the gas-phase oxidative addition Rh(acac) + HF → RhH(acac)F, acac: acetylacetonate / ωB97X-D3(BJ) / Hirshfeld charge of the rhodium atom in the product: 0.52 e